{"compound": "reaction Ru(PhEt)(chd)* → Ru(cyclo[C(CH2CH2)CHCHCHCHCH])(chd)* + H* on Ru(10-15) precovered with 11.8 H per nm²", "system": "1.69 nm² cell, PhEt: ethylbenzene, chd: 1,3-cyclohexadiene", "method": "harmonic transition-state theory on rev-vdW-DF2", "remark": "this method missed its lab check on clean surfaces' barriers; an adsorbate's ring lies on the surface, and has nearly left its metal; may be too fast, as any rise to the separated fragments isn't counted", "log10(kf/s⁻¹) at 200 °C": 4.5, "log10(kf/s⁻¹) at 300 °C": 5.8, "log10(kf/s⁻¹) at 400 °C": 6.8}
{"compound": "the reaction Si3H8* + Cl* → SiH3SiH2SiH2* + HCl* on Si-terminated NbSi2(10-12) precovered with 9.1 Cl per nm²", "system": "1.53 nm² cell", "method": "harmonic transition-state theory on r²SCAN+rVV10//rev-vdW-DF2", "remark": "the same calculation in rev-vdW-DF2 missed its lab check on clean surfaces' barriers; the surface itself rearranges; an adsorbed state may be short-lived; it may split as it lands; the layer rearranges into a higher form than its reference, and a lower one may exist; the layer has a lower arrangement that the search missed; the barrier may be too high, as the path starts above the reactants' lowest state; the search may have missed a lower arrangement of the layer; may include a further rebuilding of the surface", "lg(kf/s⁻¹) at 200 °C, site-normalised, unit coverages": -16.2, "lg(kf/s⁻¹) at 300 °C, site-normalised, unit coverages": -11.4, "lg(kf/s⁻¹) at 400 °C, site-normalised, unit coverages": -8.0}
{"compound": "surface reaction MoCl5_ad → MoCl4_ad + Cl_ad on Si-terminated Mo3Si(110) in the presence of 14.8 coadsorbed H per nm²", "system": "lateral cell area: 1.35 nm²", "method": "harmonic transition-state theory on optB88-vdW//rev-vdW-DF2", "remark": "the same calculation in rev-vdW-DF2 missed its lab check on clean surfaces' barriers; the layer rearranges into a higher form than its reference, and a lower one may exist; a lower path, on which other bonds change too, may exist; may be too fast, as any rise to the separated fragments isn't counted", "log10(kf/s⁻¹) at 200 °C": 8.8, "log10(kf/s⁻¹) at 300 °C": 9.5, "log10(kf/s⁻¹) at 400 °C": 10.0}
{"compound": "reaction Rh(C2H4)2(acac)* → Rh(C2H4)(acac)* + C2H4* on Rh(211) precovered with 7.9 O per nm²", "system": "1.78 nm² cell, acac: acetylacetonate", "method": "harmonic transition-state theory on RPBE//rev-vdW-DF2", "remark": "the surface itself rearranges; DFT didn't follow the whole path; may be too fast, as any rise to the separated fragments isn't counted; the reactant is unbound in this method, so this means little", "log10(kf/s⁻¹) at 200 °C": -7.2, "log10(kf/s⁻¹) at 300 °C": -3.7, "log10(kf/s⁻¹) at 400 °C": -1.2}
{"compound": "the reaction Ru(chd)(CO)3* → Ru(chd)(CO)2* + CO* on Al-terminated RuAl(100) precovered with 6.2 CH3 per nm²", "system": "1.61 nm² cell, chd: 1,3-cyclohexadiene", "method": "harmonic transition-state theory on RPBE//rev-vdW-DF2", "remark": "may be too fast, as any rise to the separated fragments isn't counted; the reactant is unbound in this method, so this means little", "log10(kf/s⁻¹) at 200 °C": -30.2, "log10(kf/s⁻¹) at 300 °C": -23.2, "log10(kf/s⁻¹) at 400 °C": -18.2}
{"compound": "reaction Al(C2H5)3* → Al(C2H5)2* + C2H5* on Al/Ni-terminated NiAl(110) precovered with 3.0 Me-amd per nm²", "system": "1.64 nm² cell, Me-amd: N,N'-dimethylacetamidinate", "method": "harmonic transition-state theory on rev-vdW-DF2", "remark": "this method missed its lab check on clean surfaces' barriers; the barrier may be too high, as the path starts above the reactants' lowest state; may be too fast, as any rise to the separated fragments isn't counted", "log10(kf/s⁻¹) at 200 °C": -9.7, "log10(kf/s⁻¹) at 300 °C": -6.5, "log10(kf/s⁻¹) at 400 °C": -4.3, "log10(sr) at 300 °C, with sr the reactive sticking coefficient without blocking by the layer": -19.5}
{"compound": "reaction Al(dmap)* → Al* + dmap* on Al-terminated θ-CuAl2(001) precovered with 2.7 dmap per nm²", "system": "1.83 nm² cell, dmap: 1-dimethylamino-2-propoxide", "method": "harmonic transition-state theory on r²SCAN+rVV10//rev-vdW-DF2", "remark": "the same calculation in rev-vdW-DF2 missed its lab check on clean surfaces' barriers; the surface itself rearranges; the layer rearranges into a higher form than its reference, and a lower one may exist; the search may have missed a lower arrangement of the layer; only an estimate, as no saddle converged; may be too fast, as any rise to the separated fragments isn't counted", "log10(kf/s⁻¹) at 200 °C": 1.3, "log10(kf/s⁻¹) at 300 °C": 2.8, "log10(kf/s⁻¹) at 400 °C": 3.8}
{"compound": "SiBr3I* → SiBr3* + I* on the Si/Ti-terminated C54-TiSi2(131) surface (lattice parameters a < b < c)", "method": "harmonic transition-state theory on optB88-vdW//rev-vdW-DF2", "remark": "the same calculation in rev-vdW-DF2 missed its lab check on barriers; an adsorbate has partly split; it probably has a faster way to split; no saddle, as the path falls straight to the products", "log10(kf/s⁻¹) at 200 °C": 13.0, "log10(kf/s⁻¹) at 300 °C": 13.0, "log10(kf/s⁻¹) at 400 °C": 12.9}
{"compound": "elementary step MoO2I2* → MoO2I* + I* on I-covered Mo(110) with 5.3 preadsorbed I atoms per nm²", "system": "lateral cell area: 1.12 nm²", "method": "harmonic transition-state theory on rev-vdW-DF2", "remark": "this method missed its lab check on clean surfaces' barriers; the layer rearranges into a higher form than its reference, and a lower one may exist; no saddle, and the path may rise further; may be too fast, as any rise to the separated fragments isn't counted", "log10(kf/s⁻¹) at 200 °C": 6.3, "log10(kf/s⁻¹) at 300 °C": 7.4, "log10(kf/s⁻¹) at 400 °C": 8.1, "log10(sr) at 300 °C, with sr the reactive sticking coefficient without blocking by the layer": 0.0}
{"compound": "the reaction Ni(dmap)2* → Ni(dmap)* + dmap* on Ni/Si-terminated NiSi(111) precovered with 2.6 N(CH3)2 per nm²", "system": "1.54 nm² cell, dmap: 1-dimethylamino-2-propoxide", "method": "harmonic transition-state theory on optB88-vdW//rev-vdW-DF2", "remark": "the same calculation in rev-vdW-DF2 missed its lab check on clean surfaces' barriers; the layer rearranges into a higher form than its reference, and a lower one may exist; may be too fast, as any rise to the separated fragments isn't counted", "log10(kf/s⁻¹) at 200 °C": 11.1, "log10(kf/s⁻¹) at 300 °C": 11.3, "log10(kf/s⁻¹) at 400 °C": 11.5}
{"compound": "the reaction CN* → C* + N* on Ir(100)", "method": "harmonic transition-state theory on rev-vdW-DF2", "remark": "this method missed its lab check on barriers", "log10(kf/s⁻¹) at 200 °C": -3.1, "log10(kf/s⁻¹) at 300 °C": -0.3, "log10(kf/s⁻¹) at 400 °C": 1.7, "log10 of the reverse rate constant in s⁻¹ at 300 °C, per site at unit coverages": -1.4}
{"compound": "the reaction Al(dmap)I* → Al(dmap)* + I* on Al/Cu-terminated η2-CuAl(001) (axes b < c < a)", "system": "dmap: 1-dimethylamino-2-propoxide", "method": "harmonic transition-state theory on RPBE//rev-vdW-DF2", "remark": "the saddle has no imaginary mode on a rigid slab", "log10(kf/s⁻¹) at 200 °C": 9.2, "log10(kf/s⁻¹) at 300 °C": 9.7, "log10(kf/s⁻¹) at 400 °C": 10.1}
{"compound": "*CH2CHNCCH2 → *CH2CNCCH2 + *H on the Co/Si-terminated CoSi2(110) facet", "method": "harmonic transition-state theory on r²SCAN+rVV10//rev-vdW-DF2", "remark": "the same calculation in rev-vdW-DF2 missed its lab check on barriers; the surface itself rearranges", "log10(kf/s⁻¹) at 200 °C": 6.6, "log10(kf/s⁻¹) at 300 °C": 7.9, "log10(kf/s⁻¹) at 400 °C": 8.8}
{"compound": "reaction Co(acac)2* → Co(CH3C(O)CHC(CH2)O)(acac)* + H* on Co/Si-terminated CoSi(100) precovered with 2.6 N(CH3)2 per nm²", "system": "1.56 nm² cell, acac: acetylacetonate", "method": "harmonic transition-state theory on rev-vdW-DF2", "remark": "this method missed its lab check on clean surfaces' barriers; may be too fast, as any rise to the separated fragments isn't counted", "log10(kf/s⁻¹) at 200 °C": 3.7, "log10(kf/s⁻¹) at 300 °C": 5.1, "log10(kf/s⁻¹) at 400 °C": 6.0, "log10(sr) at 300 °C, with sr the reactive sticking coefficient without blocking by the layer": -3.4}
{"compound": "Zr(CH3CH(CH2)CH3)F3_ads → ZrF3_ads + CH3CH(CH2)CH3_ads on Al-terminated D023-ZrAl3(110)", "method": "harmonic transition-state theory on r²SCAN+rVV10//rev-vdW-DF2", "remark": "the same calculation in rev-vdW-DF2 missed its lab check on barriers", "log10(kf/s⁻¹) at 200 °C": -0.6, "log10(kf/s⁻¹) at 300 °C": 1.8, "log10(kf/s⁻¹) at 400 °C": 3.5, "log10 of the reverse rate constant in s⁻¹ at 300 °C, per site at unit coverages": 6.0}
{"compound": "elementary step Al(Me-amd)Cl2* → AlCl2* + Me-amd* on the Al-terminated Ni2Al3(10-11) surface", "system": "Me-amd: N,N'-dimethylacetamidinate", "method": "harmonic transition-state theory on rev-vdW-DF2", "remark": "this method missed its lab check on barriers; the barrier may be far too high, as the path may not begin at the reactant's lowest pose", "log10(kf/s⁻¹) at 200 °C": 8.1, "log10(kf/s⁻¹) at 300 °C": 9.3, "log10(kf/s⁻¹) at 400 °C": 10.1, "log10 of the reverse rate constant in s⁻¹ at 300 °C, per site at unit coverages": 8.8, "log10 of the reactive sticking probability at 300 °C": 0.0}
{"compound": "step Si2H6* + Cl* -> SiH3SiH2* + HCl* on Si-terminated tetragonal MoSi2(112) at 4.8 Cl per nm² precoverage", "system": "lateral cell area: 1.24 nm²", "method": "harmonic transition-state theory on optB88-vdW//rev-vdW-DF2", "remark": "the same calculation in rev-vdW-DF2 missed its lab check on clean surfaces' barriers; the surface itself rearranges; the layer rearranges into a higher form than its reference, and a lower one may exist", "lg(kf/s⁻¹) at 200 °C, site-normalised, unit coverages": -0.5, "lg(kf/s⁻¹) at 300 °C, site-normalised, unit coverages": 1.8, "lg(kf/s⁻¹) at 400 °C, site-normalised, unit coverages": 3.5, "log10 of the reverse rate constant in s⁻¹ at 300 °C, per site at unit coverages": 6.5}
{"compound": "reaction Ni(CH2CHCH2)(Cp)* + H* → Ni(CH2CHCH2)* + CpH* on Ni-terminated δ-Ni2Si(100) (axes b < a < c)", "method": "harmonic transition-state theory on optB88-vdW//rev-vdW-DF2", "remark": "the same calculation in rev-vdW-DF2 missed its lab check on barriers; an adsorbate's ring lies on the surface, and has nearly left its metal", "lg(kf/s⁻¹) at 200 °C, site-normalised, unit coverages": 5.6, "lg(kf/s⁻¹) at 300 °C, site-normalised, unit coverages": 6.9, "lg(kf/s⁻¹) at 400 °C, site-normalised, unit coverages": 7.7}
{"compound": "the reaction Al(CH3)3* → Al(CH3)2* + CH3* on Al-terminated γ-TiAl(110) precovered with 4.4 N(CH3)2 per nm²", "system": "1.37 nm² cell", "method": "harmonic transition-state theory on optB88-vdW//rev-vdW-DF2", "remark": "the same calculation in rev-vdW-DF2 missed its lab check on clean surfaces' barriers; an adsorbed state may be short-lived; it may split as it lands; the saddle has no imaginary mode on a rigid slab; the layer rearranges into a higher form than its reference, and a lower one may exist", "log10(kf/s⁻¹) at 200 °C": -6.4, "log10(kf/s⁻¹) at 300 °C": -3.7, "log10(kf/s⁻¹) at 400 °C": -1.7}
{"compound": "the reaction Rh(CH2CHCH2)(CO)2* → Rh(CH2CCH2)(CO)2* + H* on Si-terminated MnP-type RhSi(011) (axes b < a < c) precovered with 7.6 Cl per nm²", "system": "1.58 nm² cell", "method": "harmonic transition-state theory on rev-vdW-DF2", "remark": "this method missed its lab check on clean surfaces' barriers; the layer rearranges into a higher form than its reference, and a lower one may exist; the barrier may be too low, as DFT didn't follow the whole path; may be too fast, as any rise to the separated fragments isn't counted", "log10(kf/s⁻¹) at 200 °C": 4.5, "log10(kf/s⁻¹) at 300 °C": 6.2, "log10(kf/s⁻¹) at 400 °C": 7.5, "log10(sr) at 300 °C, with sr the reactive sticking coefficient without blocking by the layer": -4.4}
{"compound": "*CH2CHCHCH → *CHCHCHCH + *H on the Hf/N-terminated HfN(100) facet", "method": "harmonic transition-state theory on optB88-vdW//rev-vdW-DF2", "remark": "the same calculation in rev-vdW-DF2 missed its lab check on barriers", "log10(kf/s⁻¹) at 200 °C": 3.1, "log10(kf/s⁻¹) at 300 °C": 4.8, "log10(kf/s⁻¹) at 400 °C": 6.0, "log10 of the reverse rate constant in s⁻¹ at 300 °C, per site at unit coverages": 5.0}